First-principles data

CdO6TeTi (space group No. 163) by DFT-r2SCAN => electron effective mass 0.77 mₑ
PF3 (phosphorus trifluoride) (space group No. 40), (100) plane strained biaxially by +0.75% by rev-vdW-DF2 => electron effective mass 2.12 mₑ
C32H22Br2O2 (space group No. 2) by r²SCAN+D3(BJ) (remark: doubtful) => electron effective mass 3.10 mₑ
Ca2CdO3 (space group Immm) by TM => electron effective mass 0.32 mₑ
B3N2P (space group No. 42) by rev-vdW-DF2 (remark: doubtful: the gap is so narrow that the bands may be inverted) => electron effective mass 0.45 mₑ
B3 beryllium telluride by GAM => electron effective mass 0.41 mₑ
ordered AlP0.5As0.5 (space group No. 31), uniaxial strain ∥ [010]: +1.2% by PBEsol+D3(BJ) => electron effective mass 0.31 mₑ
He (helium) (space group No. 225) by LDA+SOC => electron effective mass 1.09 mₑ
Ag3VTe4 (space group P-43m) by DFT-HSE06 (remark: doubtful) => electron effective mass 4.02 mₑ
BaHSb (space group No. 1), (010) plane strained biaxially by -1.5% by DFT-r2SCAN (remark: doubtful) => electron effective mass 0.18 mₑ
PbTaNO2 (space group P4mm) by SCAN (remark: doubtful) => electron effective mass 0.58 mₑ
ordered Mg0.2Hg0.8S0.6Se0.4 (space group No. 160) by HSE12 => electron effective mass 0.07 mₑ